With EAM (force field), we obtain for Ni2CuAl3 in P-3m1 (remark: without LO-TO splitting) a highest Γ-point phonon frequency of 286 cm-1.

Calculations on CdHg3SSe2Te in Amm2 with PBEsol (remark: without LO-TO splitting) yield a highest Γ-point phonon frequency of 233 cm-1.

Calculations on Al2Au2Y in I4/mmm with PBEsol (remark: without LO-TO splitting) yield a highest Γ-point phonon frequency of 318 cm-1.

With CHGNet 0.3.0 (machine-learned potential), we obtain for AlB2-type titanium diboride in P6/mmm (-2.25% uniaxial deformation along [11-20], cell otherwise fixed) (remark: without LO-TO splitting) a highest Γ-point phonon frequency of 753 cm-1.

Calculations on Bi4GeTe7 in P-3m1 (uniaxially strained by -1.6% along [11-20]) with rVV10 (remark: without LO-TO splitting) yield a highest Γ-point phonon frequency of 140 cm-1.

Calculations on Cd3HgSeTe3 in R3m with HISS (remark: without LO-TO splitting) yield a highest Γ-point phonon frequency of 176 cm-1.

Calculations on SiTi3Zn2 in P4/mmm with r2SCAN (remark: without LO-TO splitting) yield a highest Γ-point phonon frequency of 370 cm-1.

Calculations on MgSc2Se4 in I-42m with GAM (remark: without LO-TO splitting) yield a highest Γ-point phonon frequency of 278 cm-1.

Calculations on BiAlF6 in R-3 (at 4 GPa) with r2SCAN (remark: without LO-TO splitting) yield a highest Γ-point phonon frequency of 599 cm-1.

With r2SCAN, we obtain for In4GaAsSb4 in R3m (remark: without LO-TO splitting) a highest Γ-point phonon frequency of 211 cm-1.

Calculations on Br5ClCs2Pb in I4mm with AM05 (remark: without LO-TO splitting) yield a highest Γ-point phonon frequency of 235 cm-1.

Calculations on NbRu2Ta2W in Cmmm (under 5 GPa) with MACE-MPA-0 (machine-learned potential) (remark: without LO-TO splitting) yield a highest Γ-point phonon frequency of 216 cm-1.

Calculations on NZnZr2 in Cmcm with HSE06 (remark: without LO-TO splitting) yield a highest Γ-point phonon frequency of 553 cm-1.

With PBEsol, we obtain for Al3Ga5P8 in R3m (remark: without LO-TO splitting) a highest Γ-point phonon frequency of 464 cm-1.

Calculations on Cu2In2NiPdZr2 in P-4m2 with MACE-MPA-0 (machine-learned potential) (remark: without LO-TO splitting) yield a highest Γ-point phonon frequency of 190 cm-1.

With PET-MAD-S 1.6 (machine-learned potential), we obtain for Mo2VZr2 in R-3m (remark: without LO-TO splitting) a highest Γ-point phonon frequency of 233 cm-1.

Calculations on BiTe3 in P4/mmm with PBEsol (remark: without LO-TO splitting) yield a highest Γ-point phonon frequency of 142 cm-1.

Calculations on AuGe2LaMg in I-4m2 with HSE03 (remark: without LO-TO splitting) yield a highest Γ-point phonon frequency of 274 cm-1.

Calculations on diindium selenide in P-3m1 with vdW-DF-cx (remark: without LO-TO splitting) yield a highest Γ-point phonon frequency of 126 cm-1.

Calculations on CaCd2O4Zn in Imma with PBEsol (remark: without LO-TO splitting) yield a highest Γ-point phonon frequency of 503 cm-1.

Calculations on KLa2NbO6 in C2/m (+2% equibiaxial strain in (001), other strain components zero) with PBEsol (remark: without LO-TO splitting) yield a highest Γ-point phonon frequency of 770 cm-1.

With r2SCAN, we obtain for CsCl-type rhodium aluminide (uniaxially strained by +2% along [110]) (remark: without LO-TO splitting) a highest Γ-point phonon frequency of 301 cm-1.

Calculations on Al2As4Ga3P in R3m (with the lattice vectors of In3Al2PAs4) with PET-MAD-S 1.6 (machine-learned potential) (remark: without LO-TO splitting) yield a highest Γ-point phonon frequency of 335 cm-1.

Calculations on NbPdSi in P-62m with MACE-MPA-0 (machine-learned potential) (remark: without LO-TO splitting) yield a highest Γ-point phonon frequency of 337 cm-1.

Calculations on HRbSn in Ama2 with r2SCAN (remark: without LO-TO splitting) yield a highest Γ-point phonon frequency of 1553 cm-1.

With PET-OMat-S (machine-learned potential), we obtain for SSeTe2Zn4 in R3m (remark: without LO-TO splitting) a highest Γ-point phonon frequency of 287 cm-1.

With PBEsol, we obtain for Ca2N2F in C2/c (on the lattice of Ba2N2F) (remark: without LO-TO splitting) a highest Γ-point phonon frequency of 1181 cm-1.

With HSE12, we obtain for HfMoNiSi2 in I-4m2 (remark: without LO-TO splitting) a highest Γ-point phonon frequency of 530 cm-1.

With rev-vdW-DF2, we obtain for L12 Ir3Ti in Pm-3m (remark: without LO-TO splitting) a highest Γ-point phonon frequency of 215 cm-1.

Calculations on IrSnSe4 in C2/m (-0.8% biaxial strain in the (100) plane) with r2SCAN+D3(BJ) (remark: without LO-TO splitting) yield a highest Γ-point phonon frequency of 223 cm-1.

With HSE06+D3(BJ), we obtain for S2Se4Sn2Zr in P3m1 (remark: without LO-TO splitting) a highest Γ-point phonon frequency of 339 cm-1.

With PET-OMAD-S (machine-learned potential), we obtain for InB4Sb5 in Imm2 (remark: without LO-TO splitting) a highest Γ-point phonon frequency of 601 cm-1.